{"formula": "orthorhombic AlAsB3P3", "sg": "Amm2", "case": "under 4.5 GPa", "xc": "hybrid DFT (HSE06)", "theoretical direct band gap [eV]": 0.636}
{"formula": "rhombohedral CrHf2Mn3", "sg": "R-3m", "case": "+0.75% [1-100] uniaxial strain", "xc": "DFT (PBEsol)", "atomic volume [Å^3/atom]": 14}
{"formula": "orthorhombic BCo", "sg": "Pnma", "case": "-1.6% isotropic strain within the (001) plane", "xc": "rev-vdW-DF2", "DOS within ~0.2 eV of E_F [states/eV per atom]": 0.191, "ΔE vs. the undeformed cell [meV per atom]": 6.408, "⟨σ_∥⟩ (tension positive) [GPa]": -8.525}
{"formula": "tetragonal Al3MnRh2", "sg": "P4/mmm", "xc": "hybrid DFT (HSE06)", "transverse wave speed c_T in a polycrystalline solid [km s⁻¹]": 3.709, "Debye temperature (elastic) [K]": 511.4}
{"formula": "rhombohedral Cu5S2SeTe2", "sg": "R3m", "xc": "DFT (r2SCAN)", "atomic volume [Å^3/atom]": 21}
{"formula": "cubic VZn3", "sg": "Pm-3m", "xc": "SevenNet-0 (machine-learned potential)", "formation energy per atom [eV atom⁻¹]": 0.0}
{"formula": "monoclinic F5S2Si", "sg": "C2/m", "xc": "r2SCAN+D3(BJ)", "theoretical density [g cm⁻³]": 2.736, "mean NN distance [Å]": 1.779, "unit cell dimension a [Å]": 12.40, "unit-cell parameter b [Å]": 3.392, "c [Å]": 5.410, "conventional-cell β [°]": 93.28}
{"formula": "rocksalt MgSe", "sg": "Fm-3m", "case": "-1.2% [001] uniaxial strain", "xc": "DFT (r2SCAN)", "ΔE vs. the undeformed cell [meV per atom]": 1.065, "uniaxial stress σ (positive in tension) [GPa]": -1.395}